Simulation summary

| Compound | Space group | System | Theory | Remark | Result |
|---|---|---|---|---|---|
| AlGaN2 | #10 | - | r²SCAN-L | - | mean atomic volume 9 A^3/atom |
| WMnMoAl | F-43m | on the lattice of WMnFeAl | PBEsol+DMFT | - | largest lasting magnetic moment of any d shell in the paramagnetic regime 0.711 Bohr magnetons; maximum short-time (τ = 0) d-shell moment 2.050 Bohr magnetons; QP mass enhancement 1.479 |
| Zn3NiAg4 | #123 | - | DFT-LDA | - | theoretical band-gap energy 0.0 eV |
| SnSrN2O8 | #12 | - | WC | doubtful | hole effective mass (harmonic mean over directions) 2.198 m_0 |
| OsTaLiSi | #216 | - | DFT-LDA | - | theoretical lowest direct bandgap 1.724 eV |
| Rb2Sr2AsSb | P4mm | on the lattice of Rb2Ca2AsSb | M06 | - | theoretical lowest direct bandgap 2.489 eV |
| PtPd3Ba4Te4 | #5 | - | DFT (PBEsol) | - | average distance between Pd and its 3 nearest neighbours 2.664 Å; average distance between Pt and its 3 nearest neighbours 2.668 Å |
| MoV2Si2 | #127 | - | MACE-MPA-0 (machine-learned potential) | without LO-TO splitting | ω_max(Γ) 459 cm^-1 |